Simulation summary

Task: estimate the hybrid DFT (HSE06) result for C14H13BrO4 (P-1).
Answer: calculated E_g^dir 4.00 eV and calculated E_g (with SOC) 3.96 eV

Q: What does DFT (r2SCAN) give for Co4Fe5 (I4/mmm)?
A: The Co magnetic moment is 1.99 Bohr magnetons.

Q: What does DFT (r2SCAN) give for Ni7Si (Fm-3m)?
A: The shear modulus is 105 GPa, the E-modulus is 272 GPa, the Poisson coefficient is 0.30, the theoretical density is 8.68 g cm⁻³, the inverse volume compressibility is 224 GPa and the elastic anisotropy (universal index) is 0.67.

Task: estimate the DFT (r2SCAN) result for Y2Zr2S7 (Imm2).
Answer: ΔE_f -2.0 eV atom⁻¹

Q: What does DFT (r2SCAN) give for AlHfRu (P-62m)?
A: The ΔE_f is -0.7 eV atom⁻¹.

Task: estimate the DFT (r2SCAN) result for Cu6NiRh (Amm2).
Answer: average volume per atom 12 Å³ per atom

Q: What does DFT (r2SCAN) give for CuHf4N3 (R-3m)?
A: The worst-axis ρ_0λ is 27.4 ×10⁻¹⁶ Ω m².

Q: What does DFT (r2SCAN) give for YHfZr2N4 (R3m)?
A: The N 2p orbital occupancy per atom is 4.1 and the DOS-weighted average of E − E_F over occupied N 2p states is -5.03 eV.

Q: What does DFT (r2SCAN) give for tau-boride B6Ni21Tm2?
A: The density of states at the Fermi energy is 0.51 per eV per atom.

Q: What does r2SCAN+U give for CdCs2F6Ni (Fm-3m)?
A: The ΔE_f is -2.7 eV atom⁻¹.

Q: What does DFT (r2SCAN) give for Fe5Ni7 (C2/m)?
A: The log-log slope of magnetic moment versus volume is 0.57 and the inverse volume compressibility is 192 GPa.

Q: What does DFT (r2SCAN) give for FeRhIr4 (Pmmm)?
A: The reflectance at 450 nm is 72 %, the reflectance at 550 nm is 75 %, the reflectance at 633 nm is 75 % and the reflectance at 650 nm is 75 %.

Q: What does DFT (r2SCAN) give for Au2Ca8Pd (C2/m)?
A: The colour parameter L* is 83, the CIE 1976 a* coordinate is -4, the color parameter b* is 11 and the CIELAB chroma C* is 12.

Task: estimate the DFT (r2SCAN) result for CrMn2Pd9 (P4/mmm).
Answer: average volume per atom 15 Å³ per atom

Q: What does hybrid DFT (HSE06) give for ErS2 (P21/c) (remark: 4f levels left out)?
A: The calculated E_g^dir is 2.02 eV.

Task: estimate the DFT (r2SCAN) result for B2InZr2 (Cmmm).
Answer: σ_abs/V for a small spherical nanoparticle in water at λ = 400–700 nm 12 μm²/μm³ and σ_abs/V for a small spherical nanoparticle in water at λ = 700–1350 nm 4.9 μm²/μm³